Simulation summary

Formula  System  Method  Remark  Mean defect scattering rate of 2 THz phonons [ns⁻¹]  Mean defect scattering rate of 3 THz phonons [ns⁻¹]  Mean defect scattering rate of 4 THz phonons [ns⁻¹]  Mean defect scattering rate of 6 THz phonons [ns⁻¹]  Mean defect scattering rate of 8 THz phonons [ns⁻¹]  Mean defect scattering rate of 12 THz phonons [ns⁻¹]
3C-SiC  chlorine at an interstitial site (Cl_i), charge +1, defect conc. 1E20 cm-3, w/o free-carrier scattering  PBEsol (partly with r²SCAN force constants) + T-matrix and Boltzmann transport  the same calculation in r2SCAN missed its lab check on dopants that give free carriers; the defect's scattering is probably a little low; from a small supercell, whose images affect the defect strongly  0.27  2.4  63  98  130  65